First-principles data

TaNbCo3Ag (space group R3m), lattice parameters set to TaNbCo3Cu values | DFT (PBEsol) | electronic DOS in a window of about ±0.2 eV centered on the Fermi energy: 1.055 states/eV per atom
W2IrRh (space group I4/mmm) | DFT (PBEsol) | electronic DOS in a window of about ±0.2 eV centered on the Fermi energy: 0.444 states/eV per atom | average vF: 7.386 10⁵ m/s | polycrystalline shear modulus in the Voigt-Reuss-Hill approximation: 191.0 GPa | E_VRH: 483.4 GPa | elastic stiffness constant C11: 494.8 GPa | elastic stiffness constant C12: 308.3 GPa
CaNiSn2Ge (space group I4mm) | DFT (PBEsol) | electronic DOS in a window of about ±0.2 eV centered on the Fermi energy: 0.284 states/eV per atom | polycrystalline shear modulus in the Voigt-Reuss-Hill approximation: 26.80 GPa | E_VRH: 71.68 GPa | elastic stiffness constant C11: 105.5 GPa | elastic stiffness constant C12: 54.62 GPa | elastic stiffness constant C13: 57.26 GPa
L12 MnPt3 (space group Pm-3m), +1.6% biaxial strain in the (110) plane, other dimensions held | DFT (PBEsol) | electronic DOS in a window of about ±0.2 eV centered on the Fermi energy: 0.832 states/eV per atom | average vF: 3.998 10⁵ m/s | spin polarization near the Fermi level: 26.37 % | maximum spin magnetic moment on a single atom: 3.830 μ_B | ΔE vs. the undeformed cell: 12.71 meV/atom | direction-averaged in-plane stress σip (positive for tension): 8.278 GPa; vs measured: unstrained MnPt3 (Cu3Au type, Pm-3m): ordered moment = 3.6 μB (for Mn, 77 K, atomically ordered)